DFT results

C4MnNTe5 (C2/c) by rVV10 → net magnetic moment μ 0.11 Bohr magnetons per atom